r²SCAN+rVV10 predicts that iPrOH adsorbed on θ-TaN(0001), with a full layer of NH in the places of the next N (coverage 1.12 per nm², intact) (remark: not checked against measurements; an idealized termination) has an adsorption energy (negative if bound) of -0.52 eV.
RPBE//rev-vdW-DF2 predicts that the SiBr₂ adsorbate on Mo(111) (remark: the same calculation in rev-vdW-DF2 missed its lab check) has an adsorption energy (negative if bound) of -2.84 eV and a formation energy (against HBr(g), SiH4(g) and H2(g)) of -2.98 eV.
RPBE-D3//r²SCAN+rVV10 gives 3-hexyne adsorbed on bare Cu2O(111) (coverage 0.81 per nm², intact) (remark: the surface is metastable, as it has a lower form; a bond of the surface opens) an adsorption energy (negative if bound) of -1.61 eV.
r²SCAN+rVV10//rev-vdW-DF2 predicts that a HI surface species on ScSi(010) with Sc and Si in the topmost layer (axis lengths c < a < b) (remark: the same calculation in rev-vdW-DF2 missed its lab check) has an adsorption energy (negative if bound) of -0.70 eV.
RPBE-D3//r²SCAN+rVV10 predicts that Hf(NMe2)4 adsorbed on hydroxylated rutile SnO2(110), with 4.7 terminal OH and 4.7 bridging OH per nm² (coverage 0.78 per nm², intact) (remark: not checked against measurements; the gap nearly closes, so it's sensitive to the cell and method; depends on the slab's thickness; at best metastable, as a reacted form is lower in r2SCAN+rVV10) has an adsorption energy (negative if bound) of -1.10 eV.
optB88-vdW//rev-vdW-DF2 predicts that atomic Cl adsorbed on Si-terminated C54-TiSi2(111) precovered with 3.7 N(CH3)2 per nm² (1.36 nm² cell) (remark: the same calculation in rev-vdW-DF2 missed its lab check on clean surfaces) has an adsorption energy (negative if bound) of -3.42 eV and a change in adsorption energy from the clean surface (positive if weaker) of -0.17 eV.
r²SCAN+rVV10//rev-vdW-DF2 gives AlF2I adsorbed on Al-terminated γ-TiAl(110) (remark: the same calculation in rev-vdW-DF2 missed its lab check; the slab's lower magnetic state isn't used) an adsorption energy (negative if bound) of -2.54 eV and a formation energy (against Al(s), HF(g), HI(g) and H2(g)) of -6.02 eV.
r²SCAN+rVV10 predicts that Zr(NEtMe)4 adsorbed on bare Ge(100), with buckled dimers (p(2×2)) (coverage 0.39 per nm², intact) (remark: this method missed its lab check) has an adsorption energy (negative if bound) of -2.81 eV.
r²SCAN+rVV10 gives SiH2(NMe2)2 adsorbed on bare Si(100), with buckled dimers (p(2×2)) (coverage 0.85 per nm², intact) (remark: this method missed its lab check; partly dissociated, with a bond stretched by over 18%) an adsorption energy (negative if bound) of -2.67 eV.
rev-vdW-DF2 predicts that CH₃F on the Ru/Si-terminated CsCl-type RuSi(110) surface (remark: this method missed its lab check) has an adsorption energy (negative if bound) of -0.21 eV and a formation energy (against CH4(g), HF(g) and H2(g)) of 0.90 eV.
optB88-vdW//rev-vdW-DF2 predicts that HI adsorbed on the Si-terminated (112) surface of tetragonal MoSi₂ precovered with Si at 7.3 nm⁻² (1.24 nm² cell) (remark: the same calculation in rev-vdW-DF2 missed its lab check on clean surfaces; an adsorbed state may be short-lived; the search may have missed a lower arrangement of the layer) has an adsorption energy (negative if bound) of -0.51 eV.
optB88-vdW//rev-vdW-DF2 predicts that CO₂ on the Al-terminated (110) surface of Al₃Ti (remark: the same calculation in rev-vdW-DF2 missed its lab check) has an adsorption energy (negative if bound) of -0.89 eV and a formation energy (against H2O(g), CH4(g) and H2(g)) of 0.98 eV.
rev-vdW-DF2//r²SCAN+rVV10 gives 1,2,4-triazole adsorbed on amorphous SiO2 with 4.1 Si-CH3 per nm² (coverage 0.69 per nm², intact) (remark: not checked against measurements; one small patch, and a learned potential made the glass) an adsorption energy (negative if bound) of -0.62 eV.
rev-vdW-DF2 gives Al(CH₃)₃ adsorbate on the aluminum-terminated (001) face of θ-CuAl₂ (remark: this method missed its lab check) an adsorption energy (negative if bound) of -0.98 eV and a formation energy (against Al(s), CH4(g) and H2(g)) of 1.02 eV.
rev-vdW-DF2 predicts that HN(CH₃)₂ on Si/Ti-terminated Ti₅Si₃(0001) (remark: this method missed its lab check; the program warned about an electronic state) has an adsorption energy (negative if bound) of -1.42 eV and a formation energy (against CH4(g), NH3(g) and H2(g)) of 0.47 eV.
RPA+rSE@PBEsol//r²SCAN+rVV10 gives SiH₄/hydroxylated m-HfO₂(-111), OH density 2.3 nm⁻² terminal and 2.3 nm⁻² bridging (coverage 0.76 per nm², intact) (remark: not checked against measurements) an adsorption energy (negative if bound) of -0.39 eV.
RPBE//rev-vdW-DF2 gives Si₂Cl₆ on Co/Si-terminated CoSi(100) (remark: the same calculation in rev-vdW-DF2 missed its lab check; some starts fell apart, so it may be short-lived) an adsorption energy (negative if bound) of 0.14 eV and a formation energy (against HCl(g), SiH4(g) and H2(g)) of -3.87 eV.
rev-vdW-DF2 gives HfCp(NMe2)3 adsorbed on bare Co(0001) (coverage 0.68 per nm², intact) (remark: the same calculation in r2SCAN+rVV10 missed its lab check; the program warned about an electronic state) an adsorption energy (negative if bound) of -1.79 eV.
HSE06-D3//r²SCAN+rVV10 gives CF₄* on hexagonal La₂O₃(0001) hydroxylated to 10.0 OH per nm² (coverage 0.83 per nm², intact) (remark: not checked against measurements; one of several forms of this termination; the surface is metastable, as it has a lower form) an adsorption energy (negative if bound) of -0.21 eV.
HSE06-D3//r²SCAN+rVV10 gives adsorption system of H₂O on hydroxylated Y₂O₃(111) (bixbyite), 3.1 bridging OH nm^-2 (coverage 0.52 per nm², intact) (remark: not checked against measurements; at best metastable, as a reacted form is lower in r2SCAN+rVV10; a bond of the surface opens) an adsorption energy (negative if bound) of -1.08 eV.
vdW-DF2 gives TiCl₄ on clean Re(0001) (coverage 0.95 per nm², intact) (remark: the same calculation in r2SCAN+rVV10 missed its lab check) an adsorption energy (negative if bound) of -1.38 eV.
rev-vdW-DF2 predicts that SiCl₄ on the 0.25 ML fcc-O (2×2) precovered Ir(111) surface (coverage 0.98 per nm², intact) (remark: not checked against measurements; at best metastable, as a reacted form is lower in r2SCAN+rVV10) has an adsorption energy (negative if bound) of -0.51 eV.
vdW-DF2 predicts that B₂H₆ adsorbed on TiN(111) terminated by a complete O layer on the sites of the next N layer (coverage 1.08 per nm², intact) (remark: not checked against measurements; an idealized termination) has an adsorption energy (negative if bound) of -0.24 eV.
HSE06-D3//r²SCAN+rVV10 gives PCl₃/fluorinated α-Al₂O₃(0001) (15.3 bridging F nm⁻²) (coverage 0.73 per nm², intact) (remark: not checked against measurements) an adsorption energy (negative if bound) of -0.42 eV.
r²SCAN+rVV10 gives H₂ adsorbate on a substrate-free WSe₂ monolayer (coverage 0.66 per nm², intact) (remark: not checked against measurements) an adsorption energy (negative if bound) of -0.03 eV.
vdW-DF2 gives TiCl₄ on clean IrO₂(110) (coverage 0.83 per nm², intact) (remark: the same calculation in r2SCAN+rVV10 missed its lab check; partly dissociated, with a bond stretched by over 18%; the thin slab distorts; at best metastable, as a reacted form is lower in r2SCAN+rVV10) an adsorption energy (negative if bound) of -1.12 eV.
RPBE gives N₂ on a (2×2)-O overlayer at hcp hollows on Ru(0001), θ_O = 1/4 ML (coverage 0.99 per nm², intact) (remark: not checked against measurements) an adsorption energy (negative if bound) of -0.37 eV.
rev-vdW-DF2//r²SCAN+rVV10 predicts that HF on AlN(0001) with F:top-Al = 3:4 (coverage 1.00 per nm², intact) (remark: not checked against measurements; partly dissociated, with a bond stretched by over 18%; the slab has an unscreened polarization field; a bond of the surface opens) has an adsorption energy (negative if bound) of -1.41 eV.
r²SCAN+rVV10 predicts that CF2 adsorbed on bare α-MoO3(010) (coverage 0.77 per nm², intact) (remark: not checked against measurements; electrons probably enter the slab's conduction band, so it's sensitive to the cell and method) has an adsorption energy (negative if bound) of -2.34 eV.
rev-vdW-DF2 gives Ta(NtBu)(NEtMe)3 adsorbed on bare Cu(111) (coverage 0.67 per nm², intact) (remark: the same calculation in r2SCAN+rVV10 missed its lab check) an adsorption energy (negative if bound) of -1.43 eV.
optB88-vdW//rev-vdW-DF2 predicts that CH₃NCNCH₃ on the Si-terminated (111) surface of CoSi₂ (remark: the same calculation in rev-vdW-DF2 missed its lab check) has an adsorption energy (negative if bound) of -2.39 eV and a formation energy (against CH4(g), NH3(g) and H2(g)) of 2.82 eV.
rev-vdW-DF2 predicts that SiH₃CH₃ adsorbed on RhSi(011) (MnP type, b < a < c setting) with Si termination (remark: this method missed its lab check) has an adsorption energy (negative if bound) of -0.50 eV and a formation energy (against CH4(g), SiH4(g) and H2(g)) of -0.25 eV.